DFT results

According to PBEsol+D3(BJ), a neutral O vacancy in ZnN2O6 (Pa-3) (36-atom cell, from the pure elements) (remark: doubtful: it includes the strain energy of another functional's geometry) has an E$_{form}$ of 1.6 eV.

At the HSE06 level, a S substitutional on N (4-fold site) in LiCaMgSiN$_3$ (C2/m) (1 in 12) shows an a-axis length of 5.599 Å, a b-axis length of 9.909 Å, a cell length c of 6.202 Å, an average distance from the dopant site to its nearest neighbor of 2.202 Å and a change in cell volume per atom of 5.433 %.